DFT results

* monoclinic HfO₂, Si dopant on a Hf site neighboring an Y dopant on a Hf site, charge 0, spin 1/2, about C1 symmetry, nucleus: Y with 7 O at 2.14 to 2.77 Å, part of the defect, 4.58 Å from the atom with the most spin: HSE (remark: a lower, rearranged state exists; the isotropic part lacks core polarization) ⁸⁹Y isotropic hyperfine coupling constant -2.76 MHz, Y-89 axial HFCC b (A∥ = a_iso + 2b) -0.75 MHz
* Si2N2O (Cmc21), Ni on Si's site, charge -2, spin 1, about C1 symmetry: PBEsol on HSE06 geometries net spin magnetization summed over all N sites 0.32 electrons, net spin magnetization summed over all Ni sites 1.52 electrons, net spin magnetization summed over all O sites 0.10 electrons, net spin magnetization summed over all Si sites 0.06 electrons
* N_O defect near the interface between amorphous HfO₂ and the amorphous InGa₃Zn₂O₈ beneath it, 1.1 Å into the amorphous HfO2 from interface 1, at a site bonded to 3 Hf, Fermi level at the VBM of amorphous InGa3Zn2O8, against N2 molecules and O2 molecules: HSE (remark: one site in one model; includes a wider rearrangement of the stack; not converged with the cell's size; not checked against measurements) E_f (q = +5) -7.17 eV, E_f (q = +4) -5.06 eV, E_f (q = +3) -2.29 eV, E_f (q = +2) 0.49 eV, E_f (q = +1) 2.89 eV
* bare Mo(110), band of the symmetric Mo-Si stretch of SiH bonded to three Mo (one mode per cell) at the reacting site after the step SiH3(NiPr2) → SiH3* + NiPr2*, 1.1 nm² cell: rev-vdW-DF2 (remark: not checked against measurements; the product may have lower forms) IR intensity per cell from the dynamic dipole normal to the surface 0.7 km/mol
* the reaction N2O* → NO* + N* on Ir(111) precovered with 1.9 (Cp) per nm², 1.61 nm² cell: harmonic transition-state theory on r2SCAN+rVV10//rev-vdW-DF2 (remark: the same calculation in rev-vdW-DF2 missed its lab check on clean surfaces' barriers; the layer has a lower arrangement that the search missed; the barrier may be too high, as the path starts above the reactants' lowest state; counts from the reactant's rearranged layer; the top may be too high, as its layer is in a higher form than the reactant's) base-10 logarithm of the per-site reverse rate constant in s⁻¹ at 300 °C and unit coverages -3.3, log10 of the reactive sticking coefficient at 300 °C, neglecting site blocking by the layer -1.2
* non-centrosymmetric orthorhombic Pca21 Hf₀.₅Zr₀.₅O₂ co-substituted with N on 1.56% of the anion positions and F on 1.56% of the anion positions, 0 GPa, one Hf₁₆Zr₁₆O₆₂NF quasirandom supercell, lowest of the unconstrained ferroelectric switching paths found, 32 formula units: r2SCAN+rVV10 (remark: not checked against measurements) activation barrier for ferroelectric switching 55.5 meV per formula unit
* GaAs (F-43m) with F on 6.25% of the As sites (1.4×10²¹ cm⁻³), ordered uncharged dopants of point symmetry mm2, r2SCAN-optimized lattice of the undoped material, spin-orbit effects ignored: LAK on r2SCAN geometries (remark: not checked against measurements; the host is distorted throughout the cell) ΔE of the lowest split CBM level (doped minus undoped) 0.069 eV, Bloch spectral weight of the lowest-lying level of the split CB edge 50 %, ΔE of the second-lowest split CBM level (doped minus undoped) 0.529 eV, spectral weight of the second-lowest sublevel of the split CBM 17 %
* In₂O₃ (amorphous), In atom (bonded to 6 O at 2.10 to 2.35 Å), defect-free, melt-quenched sample 7: r2SCAN with semicore states (remark: such values missed their lab check, which had only other elements; a learned potential made the glass) ¹¹⁵In NQCC (C_Q) -247 MHz